## Ga dangling bond (backed by three N) with added H near the interface of SiO2 on the polar faces of Al0.25Ga0.75N, within Al₀.₂₅Ga₀.₇₅N at 0.5 Å from interface 1, formed by SiO₂ and the metal-polar (0001) surface of Al₀.₂₅Ga₀.₇₅N
HISS results
remark: one site in one model; a metastable level in HSE06; a lower structure may be missing; a nearby site is lower; a lower state of another sort isn't counted; the same calculation in HSE06 missed its lab check
ε(+1/0) − E_VBM, Al₀.₂₅Ga₀.₇₅N: 1.30 eV

## GaN(0001) with three OH and one H₂O per four surface Ga atoms (one adsorbate on each), band of the wag of OH2 bonded to Ga (mixed with the bend of OH bonded to Ga; the higher in wavenumber of 2 such; 2 modes per cell), cell covering 1.0 square nanometres
DFT-PBEsol results
remark: not checked against measurements; the slab has an unscreened polarization field
per-cell infrared absorption intensity for light polarized normal to the surface: 170 km/mol

## the aqueous cleavage of the Ge-O bond of Ge(OH)3-OSiH3 (a cluster model of SiGe's oxide) by OH⁻, 3 further explicit waters, etchant at 1 mol/L, associative path
r²SCAN-D4/SMD//B3LYP-D4 results
remark: this method missed its lab check
Gibbs free energy of association of the separated reactants into the reactant complex at 25 °C: -15.2 kJ/mol
G(TS1) − G(separated reactants) for Ge–O bond formation with H transfer at 25 °C: 10.6 kJ/mol
free energy ΔG of the reaction intermediate referenced to infinitely separated reactants (adduct, 25 °C): -30.2 kJ/mol
Gibbs energy of the Ge–O cleavage transition state (TS2) at 25 °C measured from the reactants at infinite separation: -4.3 kJ/mol
G_rel of the product complex (25 °C, reference: infinitely separated reactants): -26.9 kJ/mol

## F-43m 3C-SiC with Bi impurities filling 6.25% of the Si sites (N_Bi = 3.0×10²¹ cm⁻³), periodic dopants in the neutral charge state, lattice vectors of the r2SCAN-relaxed undoped host, spin-orbit effects omitted
DFT (r2SCAN) results
remark: not checked against measurements
height of the Fermi level above the conduction band bottom in the undoped crystal with the same free-electron density and a uniform neutralising background: 0.963 eV

## β-Si₃N₄, C substitutional on N, charge state -1, Cs symmetry
DFT (r2SCAN) results
mean C–Si distance (defect C to 3 Si neighbours): 1.737 angstrom
total spin moment m_spin: 0 μ_B

## gas-phase reaction SnMe3(CF3) → SnMe3 + CF3
PBE0-D3(BJ) results
bond dissociation energy at 298 K (as an enthalpy): 278.8 kJ/mol
ΔrS(298 K, 1 bar): 176 J/(mol K)

## gas-phase reaction PBr3 + H2O → PBr2(OH) + HBr
ωB97M-V//PBE0-D3(BJ) results
remark: not checked against measurements; the barrier from the reactants' complex may be much higher
enthalpy of activation at 298 K (one step, relative to separated reactants): 174.9 kJ/mol
one-step Gibbs free energy barrier at 298 K and 1 bar relative to the separated reactants: 217 kJ/mol
one-step Gibbs free energy barrier at 500 K and 1 bar relative to the separated reactants: 247 kJ/mol
one-step Gibbs free energy barrier at 700 K and 1 bar relative to the separated reactants: 276 kJ/mol

## aqueous conversion of [ZrF4(H2O)4] (dodecahedral, singlet) to [ZrF4(H2O)2] (octahedral, singlet), reaction balanced with liquid water
PBE0-D3(BJ)/SMD//B3LYP-D4 with no outer waters results
remark: not checked against measurements
ΔG° at 25 °C: -37.6 kJ/mol

## 3C-SiC (F-43m) with Bi on 3.7% of the C sites (1.8×10²¹ cm⁻³), periodic array of neutral dopants, at the undoped r2SCAN lattice
DFT (r2SCAN) results
remark: not checked against measurements
spin-orbit-induced change in the band-filling energy EF − Ec of the undoped host at equivalent rigid-band electron doping: 0.000 eV

## Si(100)-(2×1):Cl with one Cl per dimer atom, reaction Cl* + SiH3Cl → H* + SiH2Cl2, cell footprint 1.18 nm²
optB88-vdW//r²SCAN+rVV10 results
remark: r2SCAN+rVV10 missed its lab check on barriers
activation barrier relative to the adsorbed state: 1.45 eV
ΔE‡ relative to the separated reactants: 1.18 eV

## reaction Ni(acac)2* → Ni(acac)* + acac* on Si-terminated NiSi2(111), acac: acetylacetonate
harmonic transition-state theory on rev-vdW-DF2 results
remark: this method missed its lab check on barriers; no saddle, and the path may rise further
log₁₀ of the forward rate constant kf (s⁻¹) at 200 °C: 9.5
log₁₀ of the forward rate constant kf (s⁻¹) at 300 °C: 9.7
log₁₀ of the forward rate constant kf (s⁻¹) at 400 °C: 9.9
log10 of the backward rate constant in site⁻¹ s⁻¹ at 300 °C and unit coverages: -5.0
common logarithm of the reaction probability per molecule striking the surface from the gas at 300 °C: 0.0

## underdense amorphous InGaZnO₄ of density 5.24 g/cm³, Ga atom (bonded to 4 O; 2.76 Å from the defect) at interstitial H (charge -1; as H on metal; nearest metals In at 1.8 Å, In at 1.9 Å, Zn at 2.6 Å, Ga at 2.8 Å and In at 3.4 Å)
HSE06 on r²SCAN geometries results
remark: such values missed their lab check; a learned potential made the glass; usually not the lowest form at this charge; includes a lasting rearrangement of the glass; the sign means little, as η is near 1
⁷¹Ga NMR quadrupolar coupling parameter C_Q: 15.8 MHz

## bare Ru(0001), reaction Ru(dmbd)(CO)3 → Ru(dmbd)(CO)2* + CO* (Ru(dmbd)(CO)3 = tricarbonyl(2,3-dimethylbutadiene)ruthenium) at a full inhibitor layer of acetylacetone (enol) (bound by Hacac → C5H7O2* + ½ H2; 2.5 per nm²), less one molecule per cell,, 1.57 nm² cell
rev-vdW-DF2//r²SCAN+rVV10 results
remark: not checked against measurements
ΔEr for forming the adsorbed products from the non-interacting reactants: -2.79 eV

## CH₃O on CoAl(110) with mixed Al/Co termination, 0.91 nm² of surface per periodic cell
rev-vdW-DF2 results
remark: the surface itself rearranges; at best metastable in rev-vdW-DF2
WF at 13.2 per nm²: 3.11 eV
mean Bader partial charge summed over each adsorbate, at 13.2 adsorbates per square nanometer: -0.83 e

## C1 Si1 in P6₃mc, Si interstitial at the Si-core 30° basal Shockley partial dislocation, 4H polytype, Burgers vector 1/3⟨1-100⟩, line along ⟨11-20⟩, glide plane (0001), core structure: glide set, with its core atoms paired along the line, one defect per 12.3 Å of line
dielectric-dependent r²SCAN hybrid on r²SCAN geometries results
remark: the same calculation in r2SCAN missed its lab check in Si
binding energy to the dislocation (positive = attractive) for a mid-gap Fermi level, charge state +1 at the core and +2 in the bulk: 2.13 eV

## the aqueous reaction SiF(OSiH3)3 + H2O → HF + Si(OH)(OSiH3)3, undissociated molecules at 1 mol/L in pure water, no explicit solvent
DLPNO-CCSD(T)/CBS//B3LYP-D4 plus ωB97M-V/SMD solvation results
remark: checked against only a few measurements; the continuum hydrates HF too weakly
ΔG at 25 °C: 33.7 kJ/mol

## CN adlayer on the Si-terminated (101̄1) surface of hexagonal MoSi₂, 1.07 nm² of surface per periodic cell
rev-vdW-DF2 results
remark: the surface itself rearranges
WF at 7.5 per nm²: 6.65 eV
mean Bader partial charge summed over each adsorbate, at 7.5 adsorbates per square nanometer: -1.63 e
WF at 8.4 per nm²: 7.27 eV
mean Bader partial charge summed over each adsorbate, at 8.4 adsorbates per square nanometer: -1.53 e

## HCl-induced Zr–N bond rupture in the oxidized zirconium nitride surface model Zr(OH)₃-NH₂ under aqueous conditions, 3 additional explicit water molecules, 1 M preassociated etchant, incoming ligand binds to the metal first
ωB97M-V/SMD//B3LYP-D4 results
remark: this method missed its lab check; includes the metal's uptake of water; the metal may hold too few waters
electronic energy change on forming the reactant complex from the isolated reactants: -194.5 kJ/mol
electronic energy of TS1 (Zr–Cl bond formation) relative to the isolated reactants: -168.1 kJ/mol
electronic energy of the pre-cleavage intermediate bearing a new non-water ligand on the metal, referenced to the free reactants: -195.6 kJ/mol
TS2 electronic energy (Zr-N bond breaks, vs. free reactants): -140.8 kJ/mol
electronic energy of the exit-channel complex relative to the separated-reactant asymptote: -190.1 kJ/mol

## fluorinated wurtzite ZnO(0001), with 5.6 bridging F per nm², surface O atom (bonded to 4 Zn; 2.0 Å below the surface's top heavy atom; one of 6 alike)
r²SCAN+rVV10 results
remark: the slab has an unscreened polarization field
minimum O–Zn bond length: 1.93 angstrom
longest O–Zn bond length: 1.98 angstrom

## non-crystalline Ga-Zn oxide of metal composition Ga:Zn = 5:1, O atom (neighbours Ga at 1.82 Å (which has 4 O), Ga at 1.87 Å (4 O), Ga at 2.00 Å (4 O); 2.22 Å from the defect) at an O vacancy (charge +1; the missing O was bonded to 2 Ga and 1 Zn; nearest metals Ga at 1.8 Å, Ga at 2.1 Å, Zn at 2.4 Å, Ga at 2.8 Å and Ga at 3.2 Å)
LAK on r²SCAN geometries results
remark: a learned potential made the glass; this form is never the stable one in HSE06
s-orbital spin population in the atom's PAW sphere: 0.011 electrons
α minus β p-electron population in the atom's PAW sphere: 0.060 electrons

## charge-compensated Sr-doped tetragonal ZrO₂ (P42/nmc) with Sr on 3.12% of cation sites and vacancies on 1.56% of O sites, in-plane lattice fixed to the polar phase's (111) plane at -1% biaxial strain, most stable orientation of this phase, one Zr₃₁SrO₆₃ special quasirandom structure
DFT (r2SCAN) results
remark: the same calculation in r2SCAN+rVV10 missed its lab check
ΔE vs. polar Pca21 film: 14.7 meV per formula unit

## amorphous In₂O₃ (a-In₂O₃), O atom (bonded to 3 In; 3.39 Å from the defect) at an O vacancy (charge 0; the missing O was bonded to 3 In; nearest metals In at 1.7 Å, In at 2.0 Å, In at 2.6 Å, In at 3.8 Å and In at 3.8 Å)
HSE06 on r²SCAN geometries results
remark: such values missed their lab check; a learned potential made the glass; it may ionize in a larger cell
C_Q(¹⁷O): 3.33 MHz

## Au in Fm-3m, free-standing 0.44 nm thick (110) film, 3 atomic layers, 300 K, current along [001]
PBEsol on rescaled r²SCAN geometries results
remark: not checked against measurements
width-normalised Sharvin conductance GSh/W: 5.07 G₀/nm
G_ballistic/A: 0.907 ×10¹⁵ S/m²
Sharvin conductance per unit area relative to the bulk value: 1.03
conductivity relative to bulk at the same constant relaxation time: 0.835

## the gas-phase reaction SiMe2(OH)2 → SiMe2(OH) + OH
a collision-limit estimate on ωB97M(2)//PBE0-D3(BJ) results
remark: not checked against measurements
common logarithm of an upper bound on the high-pressure-limit rate constant in s⁻¹ at 200 °C: -43.5
common logarithm of an upper bound on the high-pressure-limit rate constant in s⁻¹ at 300 °C: -32.6
common logarithm of an upper bound on the high-pressure-limit rate constant in s⁻¹ at 400 °C: -25.0